## 4H-SiC, Mg substituting for Si, 4H polytype, charge +1, spin 3/2, on the quasi-cubic site of Si, about C3v symmetry
HSE06 results
N↑ − N↓ summed over all C atoms: 2.77 electrons
N↑ − N↓ summed over all Mg atoms: 0.15 electrons
N↑ − N↓ summed over all Si atoms: 0.08 electrons

## alpha-quartz SiO2 in P3221, C on Si's site next to interstitial O, charge +1, spin 1/2, about C1 symmetry
DD-PBE0 on HSE06 geometries results
N↑ − N↓ summed over all C atoms: 0.00 electrons
N↑ − N↓ summed over all O atoms: 1.00 electrons
N↑ − N↓ summed over all Si atoms: 0.00 electrons